| crystal | case | theory | remark | trap level E<sub>t</sub>(+2/+1) referenced to E<sub>V</sub> of orthorhombic Hf<sub>0.5</sub>Zr<sub>0.5</sub>O<sub>2</sub> [eV] | transition level below conduction band of orthorhombic Hf0.5Zr0.5O2 (+2/+1) [eV] | ε(+2/+1) − E<sub>VBM</sub>, a-SiO<sub>2</sub> [eV] | thermodynamic transition level (+2/+1), energy below the conduction band minimum of amorphous SiO<sub>2</sub> [eV] | trap level E<sub>t</sub>(+1/0) referenced to E<sub>V</sub> of orthorhombic Hf<sub>0.5</sub>Zr<sub>0.5</sub>O<sub>2</sub> [eV] | transition level below conduction band of orthorhombic Hf0.5Zr0.5O2 (+1/0) [eV] |
|---|---|---|---|---|---|---|---|---|---|
| missing oxygen atom near the interface of o-Hf<sub>0.5</sub>Zr<sub>0.5</sub>O<sub>2</sub>(100) on a-SiO<sub>2</sub> | 0.3 Å into the orthorhombic Hf0.5Zr0.5O2 from interface 1, at a site bonded to 1 Hf + 1 Si + 1 Zr | HSE06 | one site in one model; a metastable level; this method missed its lab check | 4.64 | 0.92 | 5.21 | 2.26 | 3.07 | 2.50 |